First-principles data

Formula  Symmetry  Case  Theory  Remark  Result
Sc4AgCu2Al  R-3m  neutral copper-on-silver antisite, 32-atom cell  r2SCAN-L  -  N(E) within ~0.4 eV of EF 0.807 states/eV per atom
CaAu10Cu2  P-1  -  HSE06  -  N(E) within ~0.4 eV of EF 0.229 states/eV per atom
A15 Ta3Sn  -  lanthanum-for-tantalum substitution, 1 in 24  rMS-RPBEl  -  N(E) within ~0.4 eV of EF 0.933 states/eV per atom
ZrTi3C2S2  P3m1  neutral carbon vacancy (next to 6 Ti), 32-atom cell  r2SCAN  -  N(E) within ~0.4 eV of EF 0.428 states/eV per atom
Ru3NiAl4  I4/mmm  Mn substituting for Ni, 1 in 4  r2SCAN  -  N(E) within ~0.4 eV of EF 0.415 states/eV per atom; spin polarization near the Fermi level -7.81 %; cell spin magnetic moment 3.69 Bohr magnetons; largest local magnetic moment (spin contribution) 3.377 Bohr magnetons
BaGaP2O8  C2/m  sulfur-for-phosphorus substitution, 1 in 8  PBEsol  doubtful: the cell isn't fully relaxed  N(E) within ~0.4 eV of EF 0.587 states/eV per atom
Co4InS8  F-43m  neutral cobalt-on-sulfur antisite (3-fold site), 26-atom cell  r2SCAN+rVV10  -  N(E) within ~0.4 eV of EF 0.554 states/eV per atom; spin polarization near the Fermi level -7.15 %; cell spin magnetic moment 2.247 Bohr magnetons; largest local magnetic moment (spin contribution) 2.060 Bohr magnetons
TiNb2Mo3  P4/mmm  chromium-for-niobium substitution, 1 in 8  PBEsol  -  N(E) within ~0.4 eV of EF 0.962 states/eV per atom
VSe2  P63/mmc  -  r2SCAN+D3(BJ)  -  N(E) within ~0.4 eV of EF 0.493 states/eV per atom; spin polarization near the Fermi level 44.09 %; largest local magnetic moment (spin contribution) 1.222 Bohr magnetons
Zr3C2S  P63/mmc  Si substituting for C, 1 in 16  MS0  -  N(E) within ~0.4 eV of EF 0.213 states/eV per atom
Hf5NbN6  P-6m2  neutral niobium vacancy, 48-atom cell  r2SCAN  -  N(E) within ~0.4 eV of EF 0.252 states/eV per atom
MgPdNiO4  Imma  -  LDA  -  N(E) within ~0.4 eV of EF 0.397 states/eV per atom; spin polarization near the Fermi level 29.38 %; largest local magnetic moment (spin contribution) 1.372 Bohr magnetons
Ni8AgCu4Sn3  Pmmm  cadmium-for-tin substitution (site 1 of 2), 1 in 6  r2SCAN  -  N(E) within ~0.4 eV of EF 0.481 states/eV per atom
ScNi2Pt2Au  Imm2  -  LDA  -  N(E) within ~0.4 eV of EF 0.870 states/eV per atom
ZrPtGe  Pnma  -  PBEsol  doubtful: the average over energy may be far from the value at the Fermi level itself, and can even change the other way  N(E) within ~0.4 eV of EF 0.284 states/eV per atom
SrMg6La5  C2/m  -  r2SCAN+SOC  -  N(E) within ~0.4 eV of EF 0.997 states/eV per atom
CeAl2Ge2  P-3m1  neutral aluminum vacancy, 30-atom cell  PBEsol  -  N(E) within ~0.4 eV of EF 1.787 states/eV per atom; spin polarization near the Fermi level 57.62 %; cell spin magnetic moment 5.011 Bohr magnetons; largest local magnetic moment (spin contribution) 0.724 Bohr magnetons
HfZrTa2Ge2  I4mm  -  HSE06  -  N(E) within ~0.4 eV of EF 0.355 states/eV per atom
Fe6Ge2P  P-62m  neutral Ge vacancy, 27-atom cell  OFR2  -  N(E) within ~0.4 eV of EF 0.607 states/eV per atom; spin polarization near the Fermi level -62.11 %; cell spin magnetic moment 37.59 Bohr magnetons; largest local magnetic moment (spin contribution) 2.550 Bohr magnetons
AlB2-type VB2  -  cobalt-for-vanadium substitution, 25% Co  MS-B86bl  -  N(E) within ~0.4 eV of EF 0.450 states/eV per atom
Nb3Mn2Co7  C2/m  rhodium-for-cobalt substitution (6-fold site), 1 in 21  PBEsol  -  N(E) within ~0.4 eV of EF 1.242 states/eV per atom; spin polarization near the Fermi level 2.92 %; cell spin magnetic moment 7.687 Bohr magnetons; largest local magnetic moment (spin contribution) 1.384 Bohr magnetons
Hf3Zr3CoSb2  P-62m  scandium-for-hafnium substitution, 11.1% Sc  PBEsol  -  N(E) within ~0.4 eV of EF 0.850 states/eV per atom
Ni3In  P63/mmc  -  HSE06  -  N(E) within ~0.4 eV of EF 0.376 states/eV per atom; spin polarization near the Fermi level -36.59 %; largest local magnetic moment (spin contribution) 0.700 Bohr magnetons
HfZrTi2N4  R-3m  oxygen-for-nitrogen substitution (next to 3 Hf and 3 Ti), 25% O  HSE06  -  N(E) within ~0.4 eV of EF 0.327 states/eV per atom